First-principles data

Crystal	Symmetry	Method	Result
CsRb2SbSe4	I-4	r2SCAN+rVV10 shifted to the HSE06 gap	refractive index at 589 nm (across c) 2.10; refractive index at 589 nm (along c) 2.07
NaEuGeO4	Pnma	r2SCAN shifted to the HSE06 gap	refractive index at 589 nm (along a) 1.79; refractive index at 589 nm (along b) 1.75; refractive index at 589 nm (along c) 1.73
K2AgRhCl6	P-3m1	r2SCAN+rVV10 shifted to the HSE06 gap	refractive index at 589 nm (across c) 1.89; refractive index at 589 nm (along c) 1.92
C12H11NO3S2	P-1	r2SCAN+rVV10 shifted to the HSE06 gap	refractive index at 589 nm (at 52° from c) 1.79; refractive index at 589 nm (at 32° from a) 2.73; refractive index at 589 nm (at 37° from b) 2.93
CsUO3Cl	P21/m	r2SCAN shifted to the HSE06 gap	refractive index at 589 nm (at 29° from c) 1.81; refractive index at 589 nm (at 13° from a) 1.84; refractive index at 589 nm (along b) 1.90
SrZnMn(PO4)2	P-1	r2SCAN+U shifted to the HSE06 gap	refractive index at 589 nm (at 15° from b) 1.69; refractive index at 589 nm (at 26° from c) 1.70; refractive index at 589 nm (at 43° from a) 1.72
CsTbTe2	P63/mmc	r2SCAN+rVV10 shifted to the HSE06 gap	refractive index at 589 nm (across c) 2.84; refractive index at 589 nm (along c) 2.64
CsPbBiCl6	P312	r2SCAN shifted to the HSE06 gap+SOC	refractive index at 589 nm (across c) 1.95; refractive index at 589 nm (along c) 1.92
C13H17NO2S	P-1	r2SCAN+rVV10 shifted to the HSE06 gap	refractive index at 589 nm (nearly perpendicular to the bc plane) 1.55; refractive index at 589 nm (at 25° from c) 1.83; refractive index at 589 nm (at 35° from b) 2.01
CsNaZnH4	P21/m	r2SCAN shifted to the HSE06 gap	refractive index at 589 nm (at 4° from a) 1.78; refractive index at 589 nm (along b) 1.80; refractive index at 589 nm (nearly perpendicular to the ab plane) 1.80
CuC4N10H10Br2	P-1	r2SCAN+rVV10 shifted to the HSE06 gap	refractive index at 589 nm (at 46° from a) 1.67; refractive index at 589 nm (at 50° from b) 1.85; refractive index at 589 nm (at 38° from c) 1.90
C10H23NO4	P-1	r2SCAN+rVV10 shifted to the HSE06 gap	refractive index at 589 nm (at 15° from b) 1.55; refractive index at 589 nm (at 29° from a) 1.70; refractive index at 589 nm (at 37° from c) 1.72